Simulation summary

Task: estimate the PBEsol ΔSCF on r²SCAN+rVV10 geometries result for a surface Ru atom (bonded to 9 Ru, and to O of the adsorbate; 1.2 Å below the adsorbate-free surface's top heavy atom) beside intact adsorbed SOCl2 on O-precovered Ru(0001) (0.25 ML, hcp sites, 2×2) (coverage 0.99 × 10¹⁴ cm⁻²) (remark: at best metastable, as a reacted form is lower).
Answer: Ru 3d5/2 binding energy (referenced to the Fermi level, calibrated to one measured line) 279.73 eV and Ru 3d5/2 core-level shift with respect to the substrate line -0.26 eV

Task: estimate the RPBE ΔSCF on r²SCAN+rVV10 geometries result for a Ru atom (bonded to 5 O, and to 2 Mo of the surface) of intact adsorbed Ru(acac)3 on bare Mo(110) (coverage 0.65 per nm²) (remark: its lab check passed, but had no case like this; partly dissociated, with a bond stretched by over 18%; its calibration, in a metal, may not carry over; at best metastable, as a reacted form is lower; less sure for a transition metal in a compound).
Answer: Ru 3d5/2 binding energy (referenced to the Fermi level, calibrated to one measured line) 280.22 eV

Q: What does PBEsol ΔSCF on r²SCAN+rVV10 geometries give for a Ru atom (in O2Ru; bonded to 2 O, and to 2 Si of the surface) of reacted RuO4 (split into O2Ru (on Si) and 2 × O (on Si)) on (2×1)-reconstructed Si(100) surface with each dimer atom capped by one F (coverage 0.85 × 10¹⁴ cm⁻²) (remark: its lab check passed, but had no case like this; its calibration, in a metal, may not carry over; other products may be lower; less sure, as electrons probably drifted into a level that the hole pulls down; less sure for a transition metal in a compound)?
A: The binding energy Eb of the ruthenium 3d5/2 level with respect to the vacuum level of the surface without adsorbates (calibrated to one measured line) is 287.82 eV.

Task: estimate the RPBE ΔSCF on r²SCAN+rVV10 geometries result for a Ru atom (in C8H10O2Ru; bonded to 6 C, and to 2 W of the surface) of the adsorbed product of the step Ru(dmbd)(CO)3 → Ru(dmbd)(CO)2* + CO* (dmbd = 2,3-dimethylbutadiene) on clean W(110) (coverage 0.88 × 10¹⁴ cm⁻²) (remark: its lab check passed, but had no case like this; its calibration, in a metal, may not carry over; the product may have lower forms; less sure for a transition metal in a compound).
Answer: Ru 3d5/2 binding energy (referenced to the Fermi level, calibrated to one measured line) 280.29 eV

Task: estimate the PBEsol ΔSCF on r²SCAN+rVV10 geometries result for a surface Ru atom (bonded to 6 Al and 4 Ru, and to Pt of the adsorbate; level with the adsorbate-free surface's top heavy atom) beside intact adsorbed Pt(MeCp)Me3 on bare RuAl(110) (coverage 1.00 per nm²) (remark: its lab check passed, but had no case like this; partly dissociated, with a bond stretched by over 18%; its calibration, in a metal, may not carry over; at best metastable, as a reacted form is lower).
Answer: Ru 3d5/2 binding energy (referenced to the Fermi level, calibrated to one measured line) 278.78 eV